Simulation summary

Sr3ZnIn (space group Cmcm), (001) slab, 5.6-Å-thick slab by r2SCAN meta-GGA => calculated band gap Eg 0.00 eV
Sr2Au2Sb (space group C2/m) by DFT-LDA => electronic density of states near the Fermi level (within about 0.4 eV) 0.459 states/eV per atom
InGa3P2As2 (space group R3m), Sn at the As position (Sn_{As}) (site 1 of 4), substituted fraction x = 1/12 by HSE06 hybrid DFT (remark: doubtful: the k-mesh, or the interpolation on it, may be too coarse) => net μ_spin per cell 0.000 Bohr magnetons, largest single-site spin moment (m_max) 0.000 Bohr magnetons
ZrNi2Si2 (space group I4/mmm) by HSE03 => electronic density of states near the Fermi level (within about 0.4 eV) 0.420 states/eV per atom
HfZrAg2 (space group P4mm) by HSE06 hybrid DFT => calculated band gap Eg 0.00 eV
SnSe3 (space group P2_1/m), (100) slab, 11.2-Å-thick slab by HSE06 hybrid DFT (remark: doubtful: it includes the strain energy of another functional's geometry) => γ_surf 0.05 J/m²
Y6GaTe5 (space group C2/m), neutral vacant Y site (Va_{Y}) (site 1 of 2), 36-atom simulation cell, with respect to the elemental phases by DFT-LDA (remark: doubtful: it includes the strain energy of another functional's geometry) => ΔEf 1.93 eV
Mo6PtAg (space group Pm-3) by DFT (PBEsol) => electronic density of states near the Fermi level (within about 0.4 eV) 0.908 states/eV per atom
Ir5In2Sn5 (space group I4mm) by HSE06 hybrid DFT (remark: doubtful: the average over energy may be far from the value at the Fermi level itself, and can even change the other way) => electronic density of states near the Fermi level (within about 0.4 eV) 0.329 states/eV per atom
CuNb2Se6 (space group C2/m), two-dimensional (2D) nanosheet, 1 ML by r²SCAN+D3(BJ) => electronic density of states near the Fermi level (within about 0.2 eV) 0.386 states/eV per atom
Pb2Sn2SeTe3 (space group C2/m), (010) surface, 4.4 Å film by r²SCAN+rVV10 => calculated band gap Eg 1.13 eV
Pt2SSe2Te (space group P21), sheet, 2 layers by mTASK (remark: doubtful) => ionization potential (IP) 5.69 eV
HfTaFe4 (space group F-43m), Zn at the Fe position (Zn_{Fe}), substituted fraction x = 1/16 by PBEsol+DMFT => largest paramagnetic-state d-shell local moment at long times 0.924 Bohr magnetons, maximum equal-time d-shell moment 2.011 Bohr magnetons
wurtzite-stannite Cu2ZnSnS4 by HSE06 hybrid DFT => calculated gap between the highest occupied and lowest unoccupied levels 1.228 eV
Mg2IrInO6 (space group R3), Ru at the Ir position (Ru_{Ir}), substituted fraction x = 1/4 by optB88-vdW (remark: not the ground state; doubtful: it includes the strain energy of another functional's geometry) => substitutional energy -0.84 eV
VMnAl2, (110)-oriented slab, thickness ~12 Å, Si replacing the outermost Al atoms by DFT (PBEsol) (remark: doubtful) => magnetization M 0.08 μB/atom